Computed values

DFT (PBEsol) run on AgC2N3 [Pnma, no. 62], (001) plane strained biaxially by -1.5% finished: energy relative to the unstrained cell = 0.547 meV/atom, mean in-plane stress, positive in tension = -0.299 GPa
r2SCAN meta-GGA run on Ag2HgSiSe2Te2 [Pm, no. 6], uniaxial strain ∥ [001]: -2.4% finished: energy relative to the unstrained cell = 2.034 meV/atom, uniaxial stress, positive in tension = -0.922 GPa
MACE-MPA-0 (machine-learned potential) run on delafossite PtCoO2, [1-100]–[0001] shear strain: +2.25% finished: energy relative to the unstrained cell = 0.894 meV/atom, shear stress = 1.178 GPa
r2SCAN meta-GGA run on LiLa2NbO6 [P21/c, no. 14], under biaxial strain of +2.4% in the (001) plane, other dimensions fixed finished: energy relative to the unstrained cell = 9.623 meV/atom, mean in-plane stress, positive in tension = 5.054 GPa
PET-OMAD-S (machine-learned potential) run on Pd3ZnO6 [Cmmm, no. 65], uniaxial strain ∥ [010]: -1% finished: energy relative to the unstrained cell = 0.802 meV/atom, uniaxial stress, positive in tension = -2.399 GPa
rVV10 run on Mo4Te5S3 [Cm, no. 8], [001]–[010] shear strain: +4.5% finished: energy relative to the unstrained cell = 7.719 meV/atom, shear stress = 2.318 GPa
DFT (PBEsol) run on HgZn3S2Se2 [R3m, no. 160], (0001) plane strained biaxially by +1% finished: energy relative to the unstrained cell = 1.492 meV/atom, mean in-plane stress, positive in tension = 1.131 GPa
PET-MAD-S 1.6 (machine-learned potential) run on Ge6SSe3Te2 [P3m1, no. 156], (0001) plane strained biaxially by +2% finished: energy relative to the unstrained cell = 4.327 meV/atom, mean in-plane stress, positive in tension = 1.432 GPa
EAM (force field) run on D03 Cu3Al, (110) plane strained biaxially by -1.5% finished: energy relative to the unstrained cell = 6.753 meV/atom, mean in-plane stress, positive in tension = -6.898 GPa
MACE-MPA-0 (machine-learned potential) run on Co3Pt2 [P-3m1, no. 164], (0001) plane strained biaxially by -0.75% finished: energy relative to the unstrained cell = 2.114 meV/atom, mean in-plane stress, positive in tension = -3.489 GPa
DFT (PBEsol) run on Lu2C2N4O [C2/c, no. 15], (001) plane strained biaxially by -1% finished: energy relative to the unstrained cell = 2.037 meV/atom, mean in-plane stress, positive in tension = -2.464 GPa
PET-OMat-S (machine-learned potential) run on Zn2LaBiO6 [R-3, no. 148], [11-20]–[1-100] shear strain: +5.4% finished: energy relative to the unstrained cell = 6.318 meV/atom, shear stress = 2.684 GPa